Simulation summary

Task: estimate the DFT-PBEsol result for orthorhombic NbWO5 (Amm2) (+2.4% isotropic strain within the (001) plane).
Answer: density of states within about 0.2 eV of the Fermi level 0.451 states/eV per atom, energy relative to the unstrained cell 21.90 meV/atom and mean in-plane stress, positive in tension 10.78 GPa

Task: estimate the LAK result for tetragonal LaAgV2O6 (P4/mmm) (under 8 GPa).
Answer: density of states within about 0.2 eV of the Fermi level 0.233 states/eV per atom and largest spin moment on one atom 1.053 μB

Q: What does rSCAN give for hexagonal V2InC (P63/mmc)?
A: The density of states within about 0.2 eV of the Fermi level is 0.611 states/eV per atom.

Q: What does DFT-PBEsol give for tetragonal La6AlPb (P4/mmm)?
A: The density of states within about 0.2 eV of the Fermi level is 1.384 states/eV per atom.

Q: What does DFT-PBEsol give for orthorhombic Mg2CuZnO4 (Amm2)?
A: The density of states within about 0.2 eV of the Fermi level is 0.479 states/eV per atom, the spin polarisation near the Fermi level is -88.47 % and the largest spin moment on one atom is 0.580 μB.

Q: What does DFT-PBEsol give for Sr2RuSnO6 (I4/m) (+0.5% uniaxial strain along [001])?
A: The density of states within about 0.2 eV of the Fermi level is 0.498 states/eV per atom, the spin polarisation near the Fermi level is -99.66 %, the largest spin moment on one atom is 1.056 μB, the energy relative to the unstrained cell is 0.278 meV/atom and the uniaxial stress, positive in tension is 1.173 GPa.

Q: What does r2SCAN+rVV10 give for MoHfTe4 (P-6m2) (on the lattice of MoReTe4)?
A: The density of states within about 0.2 eV of the Fermi level is 0.279 states/eV per atom.

Task: estimate the DFT-r2SCAN result for MAX-phase Cr2CGe.
Answer: density of states within about 0.2 eV of the Fermi level 0.908 states/eV per atom